Computed values

crystal; space group; system; method; remark; result
Zn2GaAl; C2/m; biaxially strained by -2.4% in the (001) plane; DFT (r2SCAN); doubtful; strain energy per atom 10.76 meV atom⁻¹
Ag2ZnSnSTe3; Cm; biaxially strained by +1% in the (001) plane; DFT-PBEsol; -; "strain energy per atom 0.758 meV atom⁻¹; average in-plane stress (σxx + σyy)/2 (tensile > 0) 0.435 GPa"
Y4HfRh5; P4/mmm; uniaxial strain ∥ [001]: +0.5%; PET-OMat-S (machine-learned potential); -; "strain energy per atom 0.127 meV atom⁻¹; σ_uniaxial (tensile > 0) 0.417 GPa"
Ga4AlAsP4; Imm2; +2.25% shear strain between [100] and [010]; GFN1-xTB (tight binding); -; "strain energy per atom 0.921 meV atom⁻¹; shearing stress (τ) 0.584 GPa"
CH3N3O2S; P-1; +1% uniaxial strain along [001]; rVV10; -; "strain energy per atom 0.034 meV atom⁻¹; σ_uniaxial (tensile > 0) 0.091 GPa"
BaMn2As2; I4/mmm; biaxially strained by -2% in the (100) plane; MACE-MPA-0 (machine-learned potential); -; "strain energy per atom 7.038 meV atom⁻¹; average in-plane stress (σxx + σyy)/2 (tensile > 0) -2.831 GPa"
Co4ZnSi3; R3; biaxially strained by -2.4% in the (0001) plane; DFT (r2SCAN); doubtful; strain energy per atom 18.06 meV atom⁻¹
Ag3AsS4; Pmn21; biaxially strained by -1% in the (100) plane; PET-OMat-S (machine-learned potential); -; "strain energy per atom 0.963 meV atom⁻¹; average in-plane stress (σxx + σyy)/2 (tensile > 0) -0.689 GPa"
Mg2Cd3ZnS6; P2/m; uniaxial strain ∥ [001]: -1%; DFT-PBEsol; -; "strain energy per atom 0.669 meV atom⁻¹; σ_uniaxial (tensile > 0) -0.988 GPa"
Ba3SrGe2O8; Amm2; under +3% shear between [100] and [010]; DFT (r2SCAN); -; "strain energy per atom 2.298 meV atom⁻¹; shearing stress (τ) 1.701 GPa"
Pd3Co2In2; C2/m; biaxially strained by -1.5% in the (100) plane; PET-OMat-S (machine-learned potential); -; "strain energy per atom 2.688 meV atom⁻¹; average in-plane stress (σxx + σyy)/2 (tensile > 0) -1.916 GPa"
CsCl-type PdIn; -; biaxially strained by +1.5% in the (111) plane; vdW-DF-cx; doubtful; strain energy per atom 4.221 meV atom⁻¹
Y3Sc3Al2N8; R3m; +1.5% [1-100] uniaxial strain, lateral dimensions fixed; DFT (r2SCAN); -; "strain energy per atom 2.929 meV atom⁻¹; σ_uniaxial (tensile > 0) 5.214 GPa"
Ga2IBr; C2/m; -2.4% biaxial strain in the (001) plane; r2SCAN+D3(BJ); -; "strain energy per atom 6.938 meV atom⁻¹; average in-plane stress (σxx + σyy)/2 (tensile > 0) -1.373 GPa"
NbSn; I4/mmm; +1.6% [001] uniaxial strain, lateral dimensions fixed; SevenNet-0 (machine-learned potential); -; "strain energy per atom 3.025 meV atom⁻¹; σ_uniaxial (tensile > 0) 2.517 GPa"
VSe; P63/mmc; biaxially strained by +1% in the (0001) plane; PET-OMat-S (machine-learned potential); not the ground state; "strain energy per atom 1.688 meV atom⁻¹; average in-plane stress (σxx + σyy)/2 (tensile > 0) 1.391 GPa"
C4H5N3O5; P-1; +1.5% (001) biaxial strain, out-of-plane dimension fixed; r2SCAN+D3(BJ); -; "strain energy per atom 0.713 meV atom⁻¹; average in-plane stress (σxx + σyy)/2 (tensile > 0) 0.777 GPa"
W10O29; P2/m; under +1.2% shear between [001] and [010]; DFT-PBEsol; doubtful: the cells may differ in a second way, such as a distortion that only some of them made, so their differences needn't come from the stated change; strain energy per atom 0.356 meV atom⁻¹
cubic CsPbCl3; Pm-3m; -1% biaxial strain in the (001) plane; CHGNet 0.3.0 (machine-learned potential); -; "strain energy per atom 1.175 meV atom⁻¹; average in-plane stress (σxx + σyy)/2 (tensile > 0) -0.456 GPa"
YScTi2V2Ir4; C222; biaxially strained by -1.5% in the (001) plane; MACE-MPA-0 (machine-learned potential); doubtful: it relaxed to a cell whose proportions differ from the given one's by over 8%; "strain energy per atom 5.093 meV atom⁻¹; average in-plane stress (σxx + σyy)/2 (tensile > 0) -2.969 GPa"
LaScO2Se; Cmcm; uniaxial strain ∥ [100]: +1.2%; MACE-MPA-0 (machine-learned potential); -; "strain energy per atom 1.202 meV atom⁻¹; σ_uniaxial (tensile > 0) 1.762 GPa"
Zr5SSe9; P3m1; -2% biaxial strain in the (0001) plane; r2SCAN+D3(BJ); -; "strain energy per atom 9.339 meV atom⁻¹; average in-plane stress (σxx + σyy)/2 (tensile > 0) -3.066 GPa"
AgGaTe2; I-42d; +1.5% (001) biaxial strain, out-of-plane dimension fixed; MACE-MPA-0 (machine-learned potential); -; "strain energy per atom 3.383 meV atom⁻¹; average in-plane stress (σxx + σyy)/2 (tensile > 0) 1.096 GPa"
Ge6Se5Te; C2/m; uniaxial strain ∥ [010]: +0.5%; DFT (r2SCAN); -; "strain energy per atom 0.126 meV atom⁻¹; σ_uniaxial (tensile > 0) 0.393 GPa"